Calculated properties

tetragonal PdS(352) / DFT-r2SCAN (remark: may be polar) / surface formation energy: 1.0 J/m²
TiPd5Ge(001) in P4/mmm / DFT-r2SCAN / surface formation energy: 1.4 J/m²
ZrZn2Sn(111) in P4/mmm / DFT-r2SCAN / surface formation energy: 1.1 J/m²
Ba2Ag3In(20-1) in Cm / DFT-r2SCAN / surface formation energy: 0.5 J/m²
padmaite (BiPdSe), (210) face / RPBE / surface formation energy: 0.4 J/m²
Sn15GeH64 in P1, (01-1) surface / r2SCAN+rVV10 / surface formation energy: 0.1 J/m²
Rb2MnO4(101) in Pnma / DFT-r2SCAN / surface formation energy: 0.3 J/m²
Ir2BeAl(100) in Fm-3m / DFT-r2SCAN / surface formation energy: 2.9 J/m²
post-perovskite CaPtO3(001) / DFT-r2SCAN / surface formation energy: 1.7 J/m²
Co4Pd5(110) in I4/mmm / DFT-r2SCAN / surface formation energy: 1.8 J/m²
ScNbRu2(331) in Fm-3m / DFT-r2SCAN / surface formation energy: 2.6 J/m²
Lu3HgN(100) in Pm-3m / DFT-r2SCAN / surface formation energy: 1.4 J/m²
Lu3In(0001) in P6_3/mmc / DFT-r2SCAN / surface formation energy: 1.1 J/m²
Ba2Sn3S8(10-1) in Pc / DFT-r2SCAN (remark: perhaps lowered by a distortion) / surface formation energy: 0.3 J/m²
Ni20Ga3B6(311) in Fm-3m, without spin polarization / RPBE / surface formation energy: 2.0 J/m²
Ti4ON3 in Pm-3m, (100) surface / DFT-r2SCAN / surface formation energy: 1.4 J/m²
AgCdInSe3(001) in Cm / r2SCAN+rVV10 / surface formation energy: 0.5 J/m²
Sr3LaMg8(PO4)8(02-21) in P3 / DFT-r2SCAN (remark: may be polar) / surface formation energy: 0.6 J/m²
MgHgTe2 in R3m, (11-20) surface / r2SCAN+rVV10 / surface formation energy: 0.4 J/m²
KSnO2(010) in P-1 / DFT-r2SCAN / surface formation energy: 0.1 J/m²
Sc2GeN(10-10) in P6_3/mmc / DFT-r2SCAN / surface formation energy: 1.3 J/m²
ordered Ag2GaBSe0.125S3.875(011) in P1 / DFT-r2SCAN / surface formation energy: 0.4 J/m²
ThHg3(10-10) in P6_3/mmc / DFT-r2SCAN / surface formation energy: 0.7 J/m²
K2GeF6(0001) in P6_3mc / DFT-r2SCAN / surface formation energy: 0.2 J/m²
Zr3Ga3Al(113) in C2/m / DFT-r2SCAN / surface formation energy: 1.6 J/m²
Y2GeO5(110) in C2/c / DFT-r2SCAN / surface formation energy: 1.1 J/m²
Sc4Te5 in C2/m, (101) surface / DFT-r2SCAN / surface formation energy: 0.4 J/m²
Ba4IrO6(01-12) in R-3c / r2SCAN+rVV10 / surface formation energy: 1.1 J/m²
BaAu11Zn(11-1) in C2/m / DFT-r2SCAN (remark: perhaps lowered by a distortion) / surface formation energy: 0.9 J/m²
Nb5C2 in C2/c, (100) surface / DFT (LDA) / surface formation energy: 2.8 J/m²
CuPt5S8(311) in F-43m / DFT-r2SCAN / surface formation energy: 0.8 J/m²
Mg2GeO4(211) in Imma / DFT-r2SCAN / surface formation energy: 1.4 J/m²